Computed values

| Formula | Space group | Functional | Enthalpy of formation [eV atom⁻¹] |
|---|---|---|---|
| Bi6IO12 | R-3 | r²SCAN | -1.05 |
| Lu₂Ba₃O₆ | I4/mmm | r²SCAN | -3.26 |
| ordered Hf₀.₅Zr₂.₅N₂ | R-3m | r²SCAN | -1.59 |
| BaO₃ | Aea2 | r2SCANh | -1.45 |